Calculated properties

* Ta(CH3)(NH)Cl2* decomposition to Ta(NH)Cl2* and CH3* over the N-terminated (10-11) facet of epsilon-TaN: r2SCAN+rVV10//rev-vdW-DF2 (remark: the same calculation in rev-vdW-DF2 missed its lab check; the barrier may be far too high, as the path may not begin at the reactant's lowest pose; DFT didn't follow the whole path) intrinsic activation energy of the surface step, from the adsorbed reactant 0.69 eV
* step Ir(acac)3* → Ir(CH3C(O)CC(CH3)O)(acac)2* + H* on the (111) face of iridium precovered by 15.5 Zn atoms per nm², 1.61 nm² cell, acac: acetylacetonate: r2SCAN+rVV10//rev-vdW-DF2 (remark: the same calculation in rev-vdW-DF2 missed its lab check on clean surfaces' barriers; the barrier may be too high, as the path starts above the reactants' lowest state) intrinsic activation energy of the surface step, from the adsorbed reactant 2.28 eV, apparent activation energy relative to the gas-phase reactant 1.64 eV
* H-transfer step from adsorbed CCHCH2CHCCH2CH2CO to the Pt(111) surface, CCHCH2CHCCH2CH2CO* → CCHCH2CHCCHCH2CO* + H*: rev-vdW-DF2 (remark: this method missed its lab check) intrinsic activation energy of the surface step, from the adsorbed reactant 1.01 eV
* reaction Hf(HCl)Cp(NH)Cl2* → HfCp(NH)Cl2* + HCl* on Hf/N-terminated HfN(100): optB88-vdW//rev-vdW-DF2 (remark: the same calculation in rev-vdW-DF2 missed its lab check; an adsorbate's ring lies on the surface, and has nearly left its metal; the barrier may be far too high, as the path may not begin at the reactant's lowest pose; only an estimate, as no saddle converged; a reactant or product has no intact minimum) intrinsic activation energy of the surface step, from the adsorbed reactant 0.52 eV